{"formula": "niobium molybdenum carbide (Nb3Mo3C4)", "sg": "No. 99", "xc": "MACE-MPA-0 (machine-learned potential)", "lowest zone-centre optic mode frequency (negative when imaginary) [cm⁻¹]": 81.12}